Computed values

- RuPt in Pmma: GGA-PBEsol volume per atom 14.2 Å³ per atom
- C10H10Br4N2Pt in C2/m, no. 12: rVV10 density 3.267 g cm⁻³, average distance from each atom to its closest neighbor 1.364 Å, unit cell dimension a 10.34 Å, b-axis length 12.23 Å, lattice parameter c 6.824 Å, ∠(a, c) of the conventional cell 127.5 deg